Relaxed structures from a DFT study of N on O's site near the interface of amorphous Al2O3 on amorphous InGa3Zn2O8

They can include metastable forms and reference structures, such as a clean host or a free molecule. Learned potentials proposed many of the starting structures, and made any amorphous part.

A periodic cell (Al104Ga60In20NO315Zn40, charge +4, net moment 1 μB), relaxed in HSE06:
540
Lattice="11 11 0 -11 11 0 0 0 25.3497" pbc="T T T"
O -3.165 9.371 0.217
O 7.885 9.378 0.211
Ga -2.653 3.895 0.251
O 0.296 9.93 0.281
Ga -2.722 14.933 0.268
O 0.286 20.904 0.282
In 2.49 3.873 0.432
O 5.504 7.145 0.403
In 2.562 14.901 0.358
Zn -3.692 11.262 0.512
O -5.396 7.19 0.673
Zn 7.563 11.328 0.654
Zn -7.395 11.663 0.687
Zn 3.64 11.707 0.694
Ga -1.428 9.106 0.922
Ga -5.486 16.24 0.909
Ga 5.545 16.239 0.926
Ga -1.404 20.091 0.941
Ga 3.42 7.309 0.965
Ga 3.454 18.341 0.977
O 3.665 5.443 1.113
O -2.038 5.454 1.112
O -2.095 16.522 1.053
O 3.689 16.468 1.107
In -0.018 6.18 1.236
O 1.513 7.719 1.176
O -5.113 14.217 1.192
O 5.824 14.204 1.188
In -0.029 17.206 1.242
O 1.528 18.723 1.175
O -2.017 2.822 1.619
O -2.015 13.901 1.636
Zn -0.078 2.878 1.701
O -7.701 10.102 1.744
O 3.305 10.133 1.726
O 0.383 12.043 1.742
O -7.948 13.299 1.674
O 2.998 13.344 1.67
Zn -0.068 13.922 1.671
O 0.371 0.998 1.765
Zn -9.548 9.681 1.901
Zn 1.47 9.684 1.878
O 9.001 10.548 2.129
O 6.284 11.365 2.135
O -1.981 10.509 2.158
O -4.712 11.361 2.16
O 0.799 4.464 2.323
O -1.127 7.772 2.288
O -1.124 18.786 2.349
O 0.682 15.532 2.385
Ga -4.92 13.093 2.613
Ga 6.032 13.096 2.602
Zn -2.687 6.388 2.749
O -7.039 7.819 2.746
O 3.969 7.812 2.696
O -5.007 16.558 2.718
Zn -2.719 17.405 2.718
O -4.998 5.509 2.758
O 7.217 8.03 2.926
O -3.734 7.996 3.052
Ga -0.672 11.38 3.097
Ga 10.299 11.382 3.145
Zn -2.333 3.624 3.304
Ga -5.358 7.28 3.3
Ga 5.624 7.312 3.33
Zn -2.328 14.652 3.337
Ga 3.87 9.921 3.433
In -3.679 10.006 3.397
In 7.291 10.022 3.403
Ga -8.123 13.01 3.45
Ga 2.81 13.048 3.447
Ga -7.107 9.881 3.452
O 0.398 9.825 3.567
O 0.374 20.833 3.603
O 0.978 6.718 3.836
Ga -0.267 8.062 3.896
O -6.3 13.53 3.866
O 4.643 13.54 3.854
Zn -6.19 15.565 3.856
Zn 4.78 15.572 3.874
O 0.991 17.784 3.935
O -3.722 13.384 3.999
O 7.25 13.403 3.953
Ga -0.291 19.081 3.99
Ga 1.318 4.821 4.063
O -8.1 11.354 4.13
O 2.868 11.384 4.116
Ga 1.265 15.885 4.09
Zn 2.817 7.156 4.235
O -1.014 1.832 4.285
O -2.32 5.214 4.289
O -0.984 12.782 4.288
O -2.346 16.264 4.291
Zn 2.855 18.168 4.305
O -5.525 9.813 4.376
O 5.444 9.787 4.351
O 1.828 2.966 4.562
O 3.16 5.241 4.646
O 1.735 13.977 4.579
O 3.12 16.225 4.664
O 8.591 10.665 4.929
O -7.962 8.939 5.034
O 2.997 8.929 4.956
O -2.455 10.647 5
O -5.792 7.237 5.129
O 5.213 7.248 5.132
Zn -9.36 10.317 5.095
Zn 1.622 10.331 5.082
Ga -2.656 12.488 5.25
Ga 8.281 12.502 5.229
O -1.013 7.939 5.527
Ga -5.468 13.445 5.582
Ga 5.457 13.446 5.566
O -5.081 15.262 5.577
O 5.881 15.253 5.595
O -0.969 19.006 5.677
Zn -0.333 2.926 5.836
O 0.543 4.68 5.788
Zn -0.252 13.918 5.811
O 0.53 15.729 5.83
Ga -6.266 8.895 5.949
Ga 4.655 8.881 5.921
In -3.225 4.979 6.182
O 6.642 12.204 6.214
In -3.215 16.031 6.204
Zn 4.772 5.846 6.318
O -4.253 12.277 6.367
Zn 4.795 16.864 6.363
O -2.268 2.869 6.487
In 2.445 3.789 6.512
Zn -0.287 6.295 6.528
O -2.152 13.862 6.485
In 2.429 14.856 6.5
In -1.987 9.415 6.601
In 9.027 9.544 6.663
O 0.593 10.296 6.655
O 4.014 13.437 6.74
Zn -0.287 17.3 6.667
O 0.616 21.299 6.675
O -6.892 13.416 6.779
O -6.339 10.467 7.034
O 4.527 10.453 6.967
O 7.005 9.142 7.136
O -3.954 9.092 7.238
O 0.915 2.439 7.382
O 1.303 7.054 7.378
Ga 6.292 10.813 7.442
O -1.856 5.735 7.465
Ga -4.569 10.798 7.55
O 0.901 13.522 7.518
O -1.861 16.699 7.537
O -4.715 17.013 7.582
O 1.231 18.052 7.633
O 3.635 5.056 7.688
O -4.743 5.952 7.651
O -6.765 8.035 7.696
O 4.178 8.039 7.68
Ga 0.849 8.749 7.703
Zn -9.449 11.619 7.695
Zn 1.416 11.637 7.712
O 3.602 16.078 7.706
Ga 0.833 19.789 7.766
O 8.66 11.209 8.049
O -0.945 8.725 8.255
O -2.355 11.201 8.27
In -3.029 13.238 8.343
In 7.913 13.187 8.421
Zn 2.851 6.713 8.548
Ga -6.507 12.833 8.486
Ga 4.344 12.886 8.457
O -0.916 20.001 8.499
Ga -7.125 9.748 8.617
Ga 3.806 9.761 8.604
Zn 2.928 17.75 8.587
In 6.112 7.817 8.655
In -4.851 7.734 8.784
O 3.045 11.679 8.832
O 6.019 12.148 8.771
Ga -5.655 15.799 8.836
O -8.922 9.433 8.903
O 2.016 9.376 8.94
O -7.872 11.699 8.881
O -4.851 12.087 8.922
O -3.964 14.965 8.94
Ga 5.327 15.788 8.919
Ga 0.246 2.654 9.139
O 6.994 14.93 9.083
Zn -2.284 4.997 9.201
Ga 0.22 13.624 9.264
Zn -2.44 16.214 9.316
O -1.472 3.103 9.486
O 0.177 0.797 9.59
Ga -1.47 7.648 9.633
O 5.425 9.665 9.577
O 0.154 11.742 9.606
O 1.543 3.809 9.734
O -5.585 9.549 9.674
Ga 9.536 10.86 9.707
O -1.501 14.084 9.717
O -6.559 14.255 9.654
O 4.302 14.279 9.653
O -6.28 6.284 9.916
O 4.89 6.287 9.866
O -3.202 7.121 9.904
Ga -1.473 10.739 9.865
O -3.234 18.491 9.892
Ga -1.455 18.94 9.892
O 1.358 14.799 10.139
O -0.832 6.059 10.21
O -0.923 17.258 10.232
Zn -9.183 10.967 10.292
Zn 1.84 11.003 10.305
O 2.278 6.792 10.561
Zn 6.211 11.207 10.608
O 8.179 11.858 10.6
Ga 2.977 3.166 10.744
O -0.916 9.116 10.726
Zn -4.72 10.965 10.717
Ga 2.996 14.288 10.936
O 2.175 17.886 10.882
O -1.113 20.432 11.031
In 0.818 5.277 11.089
In 0.699 16.511 11.148
O -2.781 10.999 11.18
O 2.922 9.837 11.328
O -8.238 9.774 11.399
O -8.668 12.635 11.534
Ga 4.139 6.214 11.554
O 2.391 12.654 11.574
In -1.954 2.458 11.683
Zn -3.36 6.136 11.67
Ga 2.202 8.264 11.726
Ga 4.219 17.451 11.715
Zn -3.617 18.039 11.685
In -1.869 14.158 11.825
O -3.063 15.837 11.848
O -0.102 3.408 11.935
O 3.224 4.571 11.938
O -5.817 11.864 12.077
O 3.482 15.669 12.09
Ga 2.067 19.308 12.111
O -2.87 4.339 12.16
O 5.329 11.874 12.216
O -5.059 6.963 12.318
O 5.786 6.299 12.444
O -0.702 12.4 12.426
Ga -1.086 8.614 12.478
Zn -7.464 11.097 12.544
Zn 3.622 11.118 12.575
O -0.334 15.396 12.582
O 3.461 7.462 12.843
O -2.57 7.617 12.828
O 0.683 8.101 12.802
O -0.739 0.968 12.902
Ga 1.024 1.452 12.879
Ga 1.059 12.364 12.895
Ga -1.163 20.204 12.892
O 8.172 8.274 12.985
Ga -2.244 11.347 13.015
O -3.199 12.994 12.963
O -7.512 7.614 13.074
Al -4.26 15.988 13.082
O 0.474 19.112 13.149
O 0.749 5.49 13.196
Ga -4.99 12.963 13.241
Ga -4.227 8.231 13.434
O -5.413 14.711 13.416
Al 0.034 3.968 13.608
O 1.909 10.937 13.635
O -9.084 10.997 13.631
Zn 3.693 4.133 13.732
O -4.111 10.109 13.749
Ga 6.22 12.523 13.702
O 8.062 13.047 13.743
Zn 4.315 15.184 13.726
O -1.267 9.88 13.797
O 6.028 14.469 13.762
Al -3.203 3.988 13.874
O 1.468 13.725 14.013
O 1.309 2.83 14.055
Al 0.787 6.921 14.134
Al 0.449 15.122 14.084
Ga 7.085 8.884 14.35
O 6.544 10.595 14.395
O 1.35 16.555 14.374
O 9.612 10.007 14.53
O -1.423 4.085 14.567
Al 3.741 7.531 14.605
O -3.657 16.72 14.615
Ga 9.417 11.97 14.704
Al 0.769 18.233 14.719
O -3.512 5.579 14.801
Al -7.084 7.767 14.837
O 4.292 16.875 14.927
O 4.166 5.759 14.963
O -0.678 7.282 14.99
O -5.444 12.453 15.041
O -5.113 7.749 15.058
O 5.662 7.762 15.098
N -2.126 11.93 15.135
O 2.102 6.834 15.235
O 3.312 9.231 15.155
O -7.339 9.548 15.174
Al -4.605 10.893 15.241
Al -8.865 10.512 15.287
Al 1.977 10.466 15.323
Al -1.028 9.029 15.373
O 5.388 12.562 15.428
O -0.807 18.305 15.543
O 3.256 3.49 15.552
Al 5.801 5.868 15.602
Al -2.176 6.521 15.634
O 3.216 14.663 15.598
O 2.295 18.331 15.575
Al -5.078 5.93 15.656
O -1.244 12.694 15.666
Al 2.697 16.495 15.657
O 0.125 14.735 15.782
Al -2.478 17.527 15.807
O -0.394 1.985 15.931
Al 1.464 2.574 15.865
Al 1.673 13.667 15.862
Al 2.55 5.216 15.952
O -2.58 8.323 15.976
O 8.019 8.343 15.992
O 0.719 20.633 16.01
O 0.882 4.346 16.134
O 0.478 9.722 16.056
O -2.974 11.323 16.062
Al 6.419 11.27 16.139
O 2.167 12.04 16.123
O -8.65 12.052 16.082
Al -1.118 20.089 16.088
O 8.251 11.434 16.17
Al -6.226 13.731 16.163
Al -1.026 3.719 16.374
Al 4.735 13.924 16.366
O -5.235 15.2 16.413
O -5.111 9.88 16.536
Al -1.417 14.341 16.598
O 5.805 15.326 16.597
O -2.153 15.97 16.614
O -2.752 3.076 16.822
Al -4.201 8.338 16.764
Al 4.001 9.3 16.792
O 5.638 9.85 16.813
O -1.845 5.334 16.904
Al -6.762 9.45 16.924
Al 6.302 8.187 16.97
O -4.114 6.511 17.132
O -6.719 7.727 17.103
O -3.134 13.739 17.08
O -4.171 17.377 17.082
Al -3.55 4.576 17.302
O 4.336 7.659 17.289
Al -3.748 15.371 17.342
O 2.59 16.435 17.436
O 2.764 10.209 17.5
O -8.119 10.222 17.595
Al 8.186 12.511 17.562
O 2.745 5.369 17.684
Al -3.058 12.15 17.742
O -6.572 12.945 17.67
O 4.138 13.16 17.814
O 1.473 13.733 17.797
Al 1.145 20.639 17.762
O 1.644 2.589 17.855
Al 1.045 9.617 17.861
Al -8.247 12.076 17.931
O 6.514 12.107 17.874
Al 2.675 12.022 18.003
O -0.826 20.193 18.007
Al 2.95 18.081 18.069
O -0.59 3.538 18.238
O 1.561 7.964 18.248
O 1.41 18.962 18.242
Al 1.294 4.394 18.317
Al 3.033 7.005 18.319
O -0.968 14.318 18.32
Al 1.515 15.428 18.43
O -3.96 8.597 18.508
O -0.592 9.136 18.512
O -4.459 11.508 18.477
O -1.55 11.787 18.545
Al 0.035 1.885 18.595
O 0.255 5.781 18.648
O 6.929 8.41 18.599
O -10.087 11.212 18.589
O 0.978 11.323 18.632
O 0.197 16.569 18.556
O 9.44 11.989 18.653
Al -0.045 12.862 18.71
O -1.882 17.752 18.92
Al -0.152 18.316 18.942
O -3.363 4.822 19.047
Al -1.398 5.108 18.994
Al -3.606 6.878 18.964
O -3.418 15.774 19.042
Al -1.458 15.936 19.036
Al -3.646 17.722 18.984
Al -0.117 7.461 19.075
O -1.881 6.884 19.174
Al 5.231 12.549 19.157
Al 9.573 10.337 19.33
Al -5.805 12.512 19.269
O -6.284 9.351 19.507
Al -1.447 10.281 19.512
Al -4.553 9.958 19.612
O 4.709 9.172 19.736
O 3.508 11.759 19.672
O -7.565 11.933 19.661
O 3.518 17.794 19.704
Al 6.415 9.681 19.804
O -4.958 6.445 20.041
O 3.555 6.755 19.966
O 1.958 4.261 20.107
O 6.06 6.354 20.141
O 6.052 13.9 20.145
O 2.097 15.291 20.11
O 8.128 10.049 20.211
O -4.906 13.822 20.192
O 0.579 1.89 20.293
O -2.944 10.26 20.342
O 0.607 12.983 20.344
O 6.011 11.428 20.374
Al -6.045 7.831 20.512
O 2.015 9.685 20.548
Al -9.921 11.145 20.48
Al 6.255 15.69 20.487
O -8.815 9.729 20.586
Al 1.069 11.202 20.553
Al -4.82 15.605 20.589
O -1.089 4.719 20.71
Al 3.712 10.244 20.717
Al -7.132 10.469 20.674
O -5.345 11.402 20.703
O -1.128 15.722 20.747
O 0.245 18.42 20.664
O 0.268 7.446 20.8
O -0.449 21.292 20.773
Al 3.003 5.438 20.939
Al 4.976 7.662 20.876
O -0.514 10.517 20.934
Al 3.099 16.574 20.882
Al 1.406 3.028 21.261
O -4.643 8.744 21.3
Al 1.493 14.093 21.303
O 4.441 4.504 21.433
O 6.433 8.729 21.431
Al 6.738 12.74 21.44
O 4.51 15.643 21.394
Al 1.802 19.164 21.526
Al 0.165 5.784 21.624
Al 1.755 8.152 21.611
Al -4.311 12.661 21.586
Al 0.153 16.818 21.624
O -7.289 8.182 21.821
O 3.6 8.448 21.934
Al 7.813 9.671 21.924
O 8.388 13.395 21.908
O -3.715 4.906 22.002
Al -3.301 9.639 21.957
O -2.65 13.375 21.975
O -3.741 15.875 22.043
O 1.912 17.3 21.953
Al -2.052 4.222 22.11
O 1.92 6.26 22.051
Al -2.087 15.215 22.153
O -9.917 11.382 22.281
O 1.189 11.424 22.327
O -8.246 13.402 22.273
O 2.846 13.485 22.266
O 0.549 3.99 22.424
O 4.068 10.997 22.41
O 0.588 15.058 22.422
O -7.062 10.884 22.519
Al 4.312 14.397 22.63
Al -0.27 21.194 22.609
Al -0.281 10.259 22.687
O 7.196 11.175 22.749
Al -6.795 14.292 22.685
O 5.155 6.679 22.845
O -1.824 9.086 22.772
O -3.901 11.131 22.819
O 5.76 13.415 22.81
O -1.771 20.072 22.77
O -1.126 5.955 22.871
O -5.306 13.393 22.878
O -1.128 16.98 22.871
O 0.905 19.816 23.033
O 0.872 8.869 23.082
Al -8.466 11.792 23.064
Al 2.661 11.866 23.062
Al -4.34 5.773 23.416
O -5.901 6.416 23.385
Al -6.72 7.913 23.448
Al -4.405 16.86 23.363
Al 4.271 8.05 23.499
Al -5.571 10.819 23.493
Al 5.513 10.913 23.464
Al 8.722 12.678 23.512
Al -1.655 7.473 23.551
Al -2.217 12.753 23.586
Al -1.665 18.474 23.584
O -1.667 3.583 23.914
O -0.904 11.594 23.927
O 10.063 11.551 23.9
O -1.651 14.611 23.928
O -3.346 7.134 23.98
O -5.499 9.129 24.035
O -3.371 18.17 23.964
Al 0.091 3.978 24.082
O 5.508 9.232 24.069
Al 0.113 15.021 24.083
O -6.894 14.469 24.438
O 4.172 14.519 24.388
O -8.024 8.044 24.621
O 2.952 8.027 24.633
O -8.841 11.561 24.724
O 2.217 11.604 24.711
Al 5.796 13.611 24.75
O -4.372 15.661 24.745
O -4.278 4.596 24.8
Al 1.111 8.411 24.802
Al -5.235 13.594 24.763
Al 1.144 19.401 24.786
O -5.759 11.822 24.946
O 5.188 11.898 24.883
O 7.594 12.947 24.865
O -3.414 12.999 24.874
O 0.96 5.17 25.01
O -0.667 7.731 24.999
Al -4.352 8.186 25.022
Al 6.662 8.257 25.013
O 0.982 16.198 25.025
O -0.653 18.716 25.01
O 0.594 2.62 25.105
O 0.625 13.654 25.082
Al 0.515 11.796 25.25
Al 0.455 0.765 25.255
